Relaxed structures from a DFT study of the etch step *Zn + *SH + HCl(g) + H2O(g) → *Zn-Cl + H2O(g) + H2S(g) (HCl turning SH into H2S, with H2O as the proton's relay) on zinc-blende ZnS(110), with one H2S for each top Zn, a third of them split into SH and H

They can include metastable forms and reference structures, such as a clean host or a free molecule. Learned potentials proposed many of the starting structures, and made any amorphous part.

A slab (ClH15OS36Zn30), relaxed in r2SCAN+rVV10 with the first 24 atoms held:
83
Lattice="11.3905 0 0 0 10.7391 0 0 0 25" pbc="T T F"
S 1.895 3.932 6.009
S 5.694 3.935 6.002
S 9.492 3.94 6
S 1.895 9.301 6.009
S 5.688 9.309 6
S 9.487 9.304 6.002
Zn 0.001 4.998 6.58
Zn 3.793 4.993 6.576
Zn 7.592 4.996 6.572
Zn 3.789 10.368 6.58
Zn 7.589 10.366 6.572
Zn 11.387 10.363 6.576
Zn 5.689 2.686 7.943
Zn 9.492 2.686 7.937
Zn 5.689 8.055 7.937
Zn 9.491 8.056 7.943
Zn 1.89 2.691 7.958
Zn 1.901 8.06 7.958
S 3.791 1.343 8.073
S 7.591 1.341 8.067
S 11.386 1.336 8.069
S -0.001 6.712 8.073
S 3.794 6.706 8.069
S 7.59 6.71 8.067
S 1.896 4.003 9.93
S 5.7 4.016 9.899
S 9.492 4.005 9.908
S 1.883 9.375 9.925
S 5.691 9.364 9.912
S 9.491 9.355 9.927
Zn 3.785 5.358 9.986
Zn 7.609 5.363 9.969
Zn 11.389 5.36 9.989
Zn 3.797 10.711 9.971
Zn 7.596 10.713 9.973
Zn 11.365 10.73 9.976
Zn 5.697 2.607 11.727
S 3.78 1.337 11.837
S 11.375 1.368 11.827
S 7.592 6.72 11.84
Zn 1.89 7.993 11.786
S 7.604 1.311 11.866
Zn 1.894 2.735 11.891
Zn 9.467 2.729 11.853
S 3.799 6.704 11.872
S 11.389 6.67 11.904
Zn 5.692 8.095 11.869
Zn 9.513 8.077 11.884
S 5.634 4.123 13.565
S 1.929 9.562 13.605
Zn 11.371 5.169 13.703
Zn 7.698 5.33 13.665
Zn 7.673 10.568 13.672
Zn 11.23 10.735 13.666
Zn 4.004 0.079 13.764
S 9.443 3.91 13.826
Zn 3.574 5.414 13.809
S 5.748 9.33 13.805
S 1.881 3.898 13.868
S 9.536 9.246 13.858
H 5.536 3.269 14.609
H 1.891 8.819 14.733
H 4.4 7.696 14.954
H 7.017 7.796 15.017
H 8.352 2.297 15.137
H 0.859 2.216 15.206
H 10.764 7.562 15.394
S 11.223 1.41 15.597
S 4.206 1.229 15.735
S 7.822 1.178 15.722
H 6.54 1.625 15.702
H 3.13 2.036 15.678
S 3.789 6.73 15.685
S 7.471 6.681 15.668
S 11.275 6.373 15.804
H 6.179 6.317 15.936
H 1.159 6.832 15.864
H 0.556 0.502 16.349
H 3.881 10.264 16.92
H 3.9 8.649 16.965
Cl 0.9 9.393 17.303
H 2.509 9.432 17.469
O 3.652 9.454 17.472

A slab (ClH15OS36Zn30), relaxed in r2SCAN+rVV10 with the first 24 atoms held:
83
Lattice="11.3905 0 0 0 10.7391 0 0 0 25" pbc="T T F"
S 1.895 3.932 6.009
S 5.694 3.935 6.002
S 9.492 3.94 6
S 1.895 9.301 6.009
S 5.688 9.309 6
S 9.487 9.304 6.002
Zn 0.001 4.998 6.58
Zn 3.793 4.993 6.576
Zn 7.592 4.996 6.572
Zn 3.789 10.368 6.58
Zn 7.589 10.366 6.572
Zn 11.387 10.363 6.576
Zn 5.689 2.686 7.943
Zn 9.492 2.686 7.937
Zn 5.689 8.055 7.937
Zn 9.491 8.056 7.943
Zn 1.89 2.691 7.958
Zn 1.901 8.06 7.958
S 3.791 1.343 8.073
S 7.591 1.341 8.067
S 11.386 1.336 8.069
S -0.001 6.712 8.073
S 3.794 6.706 8.069
S 7.59 6.71 8.067
S 1.896 4.012 9.914
S 5.706 4.023 9.892
S 9.49 4.003 9.918
S 1.885 9.372 9.924
S 5.692 9.355 9.928
S 9.488 9.356 9.923
Zn 3.791 5.362 9.988
Zn 7.612 5.374 9.977
Zn 11.386 5.361 9.989
Zn 3.801 10.704 9.969
Zn 7.595 10.71 9.973
Zn 11.364 10.723 9.972
Zn 5.706 2.598 11.705
S 3.788 1.337 11.826
S 11.374 1.351 11.826
Zn 1.89 2.717 11.848
Zn 1.891 7.995 11.787
S 7.607 1.297 11.872
Zn 9.469 2.718 11.863
S 3.797 6.704 11.884
S 7.594 6.738 11.851
S 11.379 6.688 11.893
Zn 5.679 8.098 11.901
Zn 9.513 8.102 11.893
S 5.668 4.11 13.527
S 1.972 9.559 13.6
Zn 11.366 5.18 13.679
Zn 7.719 5.322 13.653
Zn 7.654 10.569 13.696
Zn 11.278 10.732 13.679
Zn 4.017 0.176 13.824
S 1.855 3.897 13.796
S 9.458 3.9 13.843
Zn 3.609 5.348 13.763
S 5.712 9.342 13.847
S 9.546 9.276 13.87
H 5.53 3.266 14.582
H 1.958 8.834 14.738
H 6.993 7.772 15.015
H 0.88 2.339 15.061
H 8.236 2.301 15.163
H 10.94 7.658 15.277
S 0.036 1.406 15.626
S 4.014 1.611 15.594
H 6.394 1.579 15.62
S 7.704 1.18 15.734
S 7.452 6.659 15.665
S 3.724 6.381 15.804
S 11.338 6.458 15.771
H 1.281 6.755 15.805
H 6.159 6.26 15.891
H 5.01 9.258 16.041
H 1.041 0.711 16.214
H 4.388 0.741 16.548
H 3.426 5.261 16.487
H 4.654 8.129 16.998
O 4.722 9.103 16.965
H 3.274 9.376 17.122
Cl 1.903 9.469 17.326

A slab (ClH15OS36Zn30), relaxed in r2SCAN+rVV10 with the first 24 atoms held:
83
Lattice="11.3905 0 0 0 10.7391 0 0 0 25" pbc="T T F"
S 1.895 3.932 6.009
S 5.694 3.935 6.002
S 9.492 3.94 6
S 1.895 9.301 6.009
S 5.688 9.309 6
S 9.487 9.304 6.002
Zn 0.001 4.998 6.58
Zn 3.793 4.993 6.576
Zn 7.592 4.996 6.572
Zn 3.789 10.368 6.58
Zn 7.589 10.366 6.572
Zn 11.387 10.363 6.576
Zn 5.689 2.686 7.943
Zn 9.492 2.686 7.937
Zn 5.689 8.055 7.937
Zn 9.491 8.056 7.943
Zn 1.89 2.691 7.958
Zn 1.901 8.06 7.958
S 3.791 1.343 8.073
S 7.591 1.341 8.067
S 11.386 1.336 8.069
S -0.001 6.712 8.073
S 3.794 6.706 8.069
S 7.59 6.71 8.067
S 1.893 4.011 9.914
S 5.707 4.021 9.892
S 9.488 4.005 9.919
S 1.883 9.375 9.92
S 5.694 9.354 9.93
S 9.487 9.353 9.926
Zn 3.79 5.357 9.982
Zn 7.612 5.377 9.981
Zn 11.383 5.363 9.989
Zn 3.802 10.704 9.969
Zn 7.596 10.71 9.973
Zn 11.362 10.723 9.973
Zn 5.7 2.594 11.704
S 3.783 1.333 11.826
S 11.372 1.354 11.827
Zn 1.889 2.718 11.849
Zn 1.896 7.992 11.778
S 7.608 1.302 11.869
Zn 9.47 2.725 11.867
S 3.796 6.696 11.872
S 7.593 6.734 11.863
S 11.379 6.691 11.893
Zn 5.676 8.093 11.902
Zn 9.51 8.1 11.898
S 5.656 4.1 13.529
S 1.968 9.559 13.593
Zn 11.369 5.183 13.676
Zn 7.705 5.305 13.662
Zn 7.661 10.583 13.695
Zn 11.276 10.737 13.681
Zn 4.018 0.175 13.828
S 1.853 3.893 13.803
S 9.461 3.903 13.849
Zn 3.599 5.346 13.772
S 5.718 9.354 13.844
S 9.545 9.282 13.874
H 5.515 3.254 14.584
H 1.958 8.811 14.716
H 0.868 2.363 15.047
H 4.133 7.651 15.035
H 7.109 7.764 15.041
H 8.22 2.308 15.174
H 10.962 7.66 15.267
S 0.058 1.407 15.63
S 4.009 1.609 15.595
H 6.382 1.573 15.628
S 7.696 1.182 15.74
S 3.755 6.545 15.707
S 7.4 6.607 15.694
H 6.047 6.331 15.812
S 11.37 6.467 15.768
H 1.314 6.772 15.779
H 5.212 9.264 16.14
H 1.103 0.75 16.187
H 4.401 0.741 16.544
O 4.951 9.272 17.083
H 3.353 9.412 17.206
H 5.063 8.354 17.364
Cl 2.016 9.457 17.386

A slab (H12S36Zn30), relaxed in r2SCAN+rVV10 with the first 24 atoms held:
78
Lattice="11.3905 0 0 0 10.7391 0 0 0 25" pbc="T T F"
S 1.895 3.932 6.009
S 5.694 3.935 6.002
S 9.492 3.94 6
S 1.895 9.301 6.009
S 5.688 9.309 6
S 9.487 9.304 6.002
Zn 0.001 4.998 6.58
Zn 3.793 4.993 6.576
Zn 7.592 4.996 6.572
Zn 3.789 10.368 6.58
Zn 7.589 10.366 6.572
Zn 11.387 10.363 6.576
Zn 5.689 2.686 7.943
Zn 9.492 2.686 7.937
Zn 5.689 8.055 7.937
Zn 9.491 8.056 7.943
Zn 1.89 2.691 7.958
Zn 1.901 8.06 7.958
S 3.791 1.343 8.073
S 7.591 1.341 8.067
S 11.386 1.336 8.069
S -0.001 6.712 8.073
S 3.794 6.706 8.069
S 7.59 6.71 8.067
S 1.893 4.002 9.922
S 5.707 4.013 9.9
S 9.491 3.993 9.923
S 1.881 9.386 9.908
S 5.692 9.367 9.911
S 9.485 9.363 9.926
Zn 3.791 5.345 9.976
Zn 7.616 5.367 9.976
Zn 11.381 5.355 9.984
Zn 3.801 10.717 9.977
Zn 7.592 10.722 9.978
Zn 11.36 10.735 9.981
Zn 5.689 2.61 11.735
Zn 1.899 7.979 11.739
S 7.597 6.725 11.849
S 3.783 1.329 11.852
S 7.6 1.314 11.879
S 11.379 1.357 11.851
Zn 1.899 2.726 11.874
Zn 9.467 2.727 11.884
S 3.805 6.697 11.85
S 11.377 6.685 11.883
Zn 5.688 8.098 11.868
Zn 9.509 8.095 11.886
S 5.614 4.135 13.568
S 1.974 9.506 13.571
Zn 11.331 5.196 13.684
Zn 7.68 5.33 13.677
Zn 7.647 10.567 13.682
Zn 11.297 10.7 13.678
Zn 4.03 0.101 13.821
S 1.85 3.942 13.817
Zn 3.56 5.47 13.82
S 5.739 9.312 13.811
S 9.433 3.91 13.863
S 9.544 9.279 13.865
H 5.54 3.288 14.62
H 2.044 8.662 14.625
H 0.72 2.417 15.011
H 6.867 7.787 15.008
H 8.149 2.297 15.198
H 3.342 2.383 15.195
H 10.83 7.665 15.201
H 4.243 7.753 15.195
S 7.685 1.142 15.75
S 0.184 1.331 15.666
S 3.981 1.322 15.734
H 6.358 1.491 15.713
S 3.608 6.69 15.734
S 7.4 6.701 15.664
H 1.23 6.858 15.714
S 11.293 6.51 15.752
H 1.436 0.898 15.979
H 6.146 6.27 15.975

A slab (ClH11S35Zn30), relaxed in r2SCAN+rVV10 with the first 24 atoms held:
77
Lattice="11.3905 0 0 0 10.7391 0 0 0 25" pbc="T T F"
S 1.895 3.932 6.009
S 5.694 3.935 6.002
S 9.492 3.94 6
S 1.895 9.301 6.009
S 5.688 9.309 6
S 9.487 9.304 6.002
Zn 0.001 4.998 6.58
Zn 3.793 4.993 6.576
Zn 7.592 4.996 6.572
Zn 3.789 10.368 6.58
Zn 7.589 10.366 6.572
Zn 11.387 10.363 6.576
Zn 5.689 2.686 7.943
Zn 9.492 2.686 7.937
Zn 5.689 8.055 7.937
Zn 9.491 8.056 7.943
Zn 1.89 2.691 7.958
Zn 1.901 8.06 7.958
S 3.791 1.343 8.073
S 7.591 1.341 8.067
S 11.386 1.336 8.069
S -0.001 6.712 8.073
S 3.794 6.706 8.069
S 7.59 6.71 8.067
S 1.894 4.004 9.922
S 5.707 4.015 9.904
S 9.493 3.999 9.915
S 1.884 9.383 9.909
S 5.692 9.361 9.914
S 9.482 9.359 9.933
Zn 3.791 5.348 9.98
Zn 7.615 5.37 9.98
Zn 11.384 5.358 9.985
Zn 3.802 10.715 9.974
Zn 7.59 10.717 9.972
Zn 11.36 10.729 9.979
Zn 5.68 2.611 11.737
Zn 1.907 7.97 11.737
S 3.779 1.325 11.846
S 11.382 1.356 11.844
S 7.599 1.325 11.86
Zn 1.898 2.731 11.877
Zn 9.474 2.726 11.866
S 3.809 6.686 11.865
S 7.599 6.714 11.866
S 11.372 6.699 11.878
Zn 5.692 8.088 11.87
Zn 9.501 8.104 11.906
S 5.602 4.097 13.599
S 1.968 9.494 13.574
Zn 11.351 5.206 13.668
Zn 7.659 5.309 13.693
Zn 7.645 10.586 13.66
Zn 11.308 10.727 13.692
Zn 4.02 0.049 13.779
S 1.841 3.938 13.816
S 9.446 3.922 13.839
Zn 3.562 5.445 13.839
S 5.757 9.31 13.809
S 9.545 9.31 13.882
H 5.498 3.249 14.647
H 2.045 8.653 14.63
H 0.824 2.46 14.972
H 6.873 7.774 15.014
H 8.477 2.296 15.064
H 10.855 7.674 15.206
H 4.232 7.756 15.194
Cl 3.907 1.278 15.626
S 0.272 1.372 15.643
S 7.645 1.352 15.625
S 11.301 6.508 15.748
S 3.613 6.687 15.74
S 7.384 6.681 15.676
H 1.243 6.843 15.722
H 1.527 0.935 15.932
H 6.118 6.272 15.977
H 8.662 0.744 16.263
